Calculated properties

At the LDA level, the SrH4N2(110) surface (No. 141) (7.7-Å-thick slab) shows an electron affinity χ of 1.85 eV.
At the r2SCAN level, the fluorite cerium dioxide(311) surface (9.8-Å-thick slab) shows an electron affinity χ of 3.34 eV. Experimentally, CeO2 (Fm-3m) has an electron affinity of 4 eV (from conduction band minimum versus vacuum).
At the PBEsol level, the LiYS2(110) surface (No. 141) (9.5-Å-thick slab) shows an electron affinity χ of 3.18 eV.
According to r2SCAN, the Cs4PtO4(001) surface (No. 87) (8.8-Å-thick slab) has an electron affinity χ of 2.36 eV.